Crystal, Symmetry, Method, Result
half-Heusler InLiGe, -, DFT-r2SCAN, absorptive part of the interband relative permittivity at 0.5 eV 3.5; absorptive part of the interband relative permittivity at 0.75 eV 5.2; absorptive part of the interband relative permittivity at 1 eV 8.5; absorptive part of the interband relative permittivity at 1.25 eV 12; absorptive part of the interband relative permittivity at 1.5 eV 17; absorptive part of the interband relative permittivity at 2 eV 18
Hf3TiO8 (hafnium titanium oxide), P-1, GW (G₀W₀@r2SCAN), theoretical band gap E_g 4.89 eV
GeVO4, I-4, r2SCAN+U, electron DOS mass m_de 6.1 m_0; 300 K effective density of conduction-band states N_C 3.8e+20 per cm³; gap to the next-higher conduction band in the same spin channel 0.87 eV; absolute energy difference between the majority- and minority-spin conduction band edges 0.84 eV; effective mass of holes 3.6 m_0; m_h* (DOS) 5.4 m_0
PbLaFe2O6, Imm2, r2SCAN+U, Pb 6s projected DOS at the Fermi level (states/eV per Pb atom) 0.005; Pb 6p projected DOS at the Fermi level (states/eV per Pb atom) 0.001; La 5d projected DOS at the Fermi level (states/eV per La atom) 0.005; La 4f projected DOS at the Fermi level (states/eV per La atom) 0.004; Fe 3d projected DOS at the Fermi level (states/eV per Fe atom) 0.12; O 2p projected DOS at the Fermi level (states/eV per O atom) 0.13